Simulation summary

Formula, Symmetry, Theory, Remark, Result
CdIn2GeAs4, I-42m, r2SCAN, -, shear modulus 30 GPa; elastic modulus (E) 76 GPa
monoclinic AgNa2O4Si, No. 15, HSE06, -, computed band gap Eg 1.88 eV
(013)-oriented orthorhombic CuN3Zr2 surface, No. 71, r2SCAN, -, ionization energy 3.85 eV
AlSiNSeF2, Cc, r2SCAN+rVV10, -, average volume per atom 14.7 Å³/atom
Fe2O(PO4), I41md, r2SCAN+U, -, total magnetic moment per atom 0.00 μB/atom
orthorhombic Mn3Se5Si, No. 17, r2SCAN+rVV10, -, site magnetic moment (max.) 4.24 Bohr magnetons; spontaneous magnetization 0.00 T; energy of the lowest non-ferromagnetic order relative to the ferromagnetic state -144 meV per magnetic atom
(111)-oriented cubic MnRu3 surface, No. 221, r2SCAN, -, surface energy 2.24 J m-2
B3 zinc oxide, -, the RPA on two polymorphs, -, random phase approximation correction to the energy above the starting structure 0.0 meV/atom; energy above the starting polymorph (RPA) 0.0 meV/atom
monoclinic FeMoO5Rb, No. 4, r2SCAN, -, total magnetic moment per atom 0.00 μB/atom
monoclinic Ag2GaIr, No. 10, r2SCAN, -, formation energy -0.14 eV/atom
orthorhombic BiLaO2, No. 66, r2SCAN, -, ρ 7.39 g cm⁻³; formation energy ΔEcp relative to the most competing phases 60 meV/atom; cohesive energy (E_coh) 5.51 eV/atom; DOS at the Fermi level 0.13 per eV per atom
monoclinic NO4Zr, No. 4, r2SCAN+rVV10, -, average volume per atom 12.2 Å³/atom
(10-1)-oriented monoclinic Co2Li3N6YZr2 surface, No. 8, r2SCAN, may be polar, surface energy 0.90 J m-2
Ta4MnFe, P4/nmm, r2SCAN, -, site magnetic moment (max.) 3.12 Bohr magnetons; spontaneous magnetization 0.00 T; modulus of the electron spin polarization P(EF) 0.00 %; energy of the lowest non-ferromagnetic order relative to the ferromagnetic state -27 meV per magnetic atom
monoclinic CrO7RuSb, No. 5, r2SCAN+U+rVV10, the magnetic order is undecided, site magnetic moment (max.) 2.09 Bohr magnetons; spontaneous magnetization 0.24 T; modulus of the electron spin polarization P(EF) 40 %; energy of the lowest non-ferromagnetic order relative to the ferromagnetic state -23.6 meV per magnetic atom
triclinic Mn2Na2Ni3O10Sn2, No. 2, r2SCAN, -, bulk elastic modulus 136 GPa